DFT results

At the r²SCAN+rVV10 level, the (10-11) trigonal InSiTe3 surface (P-31m) (top layer Te, then In) shows a surface energy of 0.33 J/m2.

According to DFT-HSE06, the (10-11) rhombohedral rubidium lutetium sulfide RbLuS2 surface (R-3m) (top layer a half-occupied layer of Rb, then S, from the bulk band edges) has an ionization potential of 4.69 eV.

At the DFT-HSE06 level, the (1 0 1) tetragonal Zn2SiO4 surface (I-42m) (top layer O, then Zn, from the bulk band edges) shows an electron affinity of 3.72 eV.

According to DFT-r2SCAN, the (1 0 1) monoclinic Cd2Si2As3P surface (C2) (top layer As, then Cd2Si2AsP) has an outer atoms move out from slab middle (As) of 0.35 Å.

According to DFT-r2SCAN, oxygen-site fluorine complexed with oxygen-site carbon in beta-Ga2O3 (C2/m) (remark: C_O–F_O(+6) may not be converged; C_O–F_O(+5) may not be converged) has a transition level above valence band (+6/+5) of -0.41 eV.

According to r²SCAN with HSE06 band edges, Al on La's site in LaAlO3 (Cmcm) (site 8e at 0.33 0 0, in the growth that favours it most) has a formation energy with Fermi level in mid gap of 2.94 eV.

According to r²SCAN+rVV10 with HSE06 band edges, aluminum-site silicon in tetragonal Al2TeSe2 (I41md) (remark: further charges may be stable) has a zero phonon line (hole capture at charge -1) of 1.84 eV, a relaxation energy (hole capture at charge -1) of 1.00 eV, a mean phonon energy (hole capture at charge -1) of 15 meV, a lower bound on the Huang Rhys factor (hole capture at charge -1) of 64.6, a classical barrier to nonradiative capture (hole capture at charge -1) of 0.18 eV and an emission peak if radiative (hole capture at charge -1) of 0.84 eV.

According to r²SCAN+rVV10, the (0 0 1) orthorhombic C2H3ClCuN surface (Pnma) (top layer CuH, then N, from the bulk band edges) has an ionization potential of 4.99 eV.